Calculations on Ba10O25V6 (P-6, hexagonal) with r2SCAN yield a compression modulus of 56 GPa.
With r2SCAN, we obtain for Ir2KO4 (R-3m, rhombohedral) a compression modulus of 86 GPa.
Calculations on B6LiTi2 (C2/m, monoclinic) with PBEsol yield a compression modulus of 200 GPa.
With r2SCAN+rVV10, we obtain for Ag16Cd7I2Mn2S6Sn7Te24 (Cm, monoclinic) a compression modulus of 43 GPa.
Calculations on Heusler MnRu2Sn with r2SCAN yield a compression modulus of 204 GPa.
With r2SCAN, we obtain for B4NbTi2 (Imm2, orthorhombic) a compression modulus of 251 GPa.
Calculations on Bi2Ca2O7 (Pnma, orthorhombic) with r2SCAN yield a compression modulus of 119 GPa.
With r2SCAN+rVV10, we obtain for Ba2BiInSe5 (Pnma, orthorhombic) a compression modulus of 33 GPa.
Calculations on F15NaTa2Zn2 (P2/c, monoclinic) with r2SCAN yield a compression modulus of 13 GPa.
Calculations on SrCa3LuYHf8Cu3Te6 (I4/mmm) with PBEsol yield a compression modulus of 66 GPa.
Calculations on HfZrN2IBr (P21/m) with r2SCAN yield a compression modulus of 35 GPa.
Calculations on β-Ba2O4Ti with PBEsol yield a compression modulus of 71 GPa.